DFT results

Task: estimate the r2SCAN meta-GGA result for Fe5 Mn2 Pt1 (P4mm, #99) (remark: doubtful: the cell isn't fully relaxed).
Answer: volume 12.5 Å³ per atom

Q: What does DFT-LDA give for Ba1 Cr1 F6 (R-3m, #166) (treated as non-magnetic)?
A: The density of states within about 0.4 eV of the Fermi level is 1.033 states/eV per atom.

Task: estimate the DFT-LDA result for Br2 Cl4 K2 Mn1 (I4/mmm, #139).
Answer: magnetic moment 0.33 μB per atom

Q: What does DFT (PBEsol) give for Ni5 Zn1 (Cmmm, #65)?
A: The volume is 10.7 Å³ per atom.

Q: What does mBJ give for Ag1 Al1 S2 (R-3m, #166) (remark: doubtful)?
A: The hole mass (harmonic mean over directions) is 1.140 m_e.

Task: estimate the r2SCAN meta-GGA result for B3 Cr2 (Cmcm, #63) (under uniaxial strain of +1% in the [010] direction).
Answer: longest distance from B to its first shell of neighbours 1.766 Å and mean transverse strain -0.221 %

Task: estimate the r2SCAN+D3(BJ) result for In2 Te3 (Cmc21, #36) ((001)-plane biaxial strain: +1%).
Answer: energy relative to the unstrained cell 1.092 meV/atom and mean in-plane stress, positive in tension 0.523 GPa

Q: What does r2SCAN meta-GGA give for Co8 Mo1 Nb1 Ru4 W2 (I4mm, #107) (at p = 5 GPa)?
A: The density of states within about 0.4 eV of the Fermi level is 0.765 states/eV per atom.

Task: estimate the WC result for L10 AuCu (under uniaxial strain of +1.6% in the [110] direction).
Answer: density of states within about 0.2 eV of the Fermi level 0.304 states/eV per atom, energy relative to the unstrained cell 0.910 meV/atom and uniaxial stress, positive in tension 0.583 GPa

Q: What does HSE06 hybrid DFT give for Cl6 Cs1 Nb1 (R-3m, #166)?
A: The volume is 34.1 Å³ per atom.

Task: estimate the BLYP result for Ga5N3P2 (R3m) (+3% biaxial strain in the (0001) plane, other dimensions held).
Answer: density of states within about 0.2 eV of the Fermi level 0.047 states/eV per atom

Q: What does DFT (PBEsol) give for Al1 C6 Si5 Ta12 (P-62m, #189)?
A: The formation energy is -0.59 eV per atom.